When Pd_5 on hydroxylated monoclinic HfO₂(1̄11) (2.3 terminal, 2.3 bridging OH per nm²) (lowest-energy 3D or upright configuration) is calculated with r2SCAN+rVV10, the minimum Pd–Pd distance within the cluster is 2.52 Å, the d_min to surface O is 2.08 Å, the Bader net charge on the supported cluster (positive = electron-deficient) is 0.02 e, the cluster-projected net spin moment, Hirshfeld scheme is 2.0 Bohr magnetons and the cluster–substrate binding energy excluding the relaxation of the detached cluster (positive = bound) is 5.10 eV.